DFT results

InScO₃ [R3̄] / PBEsol / mean electron mass 0.44 electron masses
SnInAgTe₄ [I4̄] / PBEsol / mean electron mass 0.05 electron masses
InSnCrCl6 [P3], +1.5% shear strain between [1-100] and [11-20] / r2SCAN+rVV10 (remark: doubtful) / mean electron mass 1.63 electron masses
Al4InGaP4As2 [Cm] / HLE17 / mean electron mass 0.17 electron masses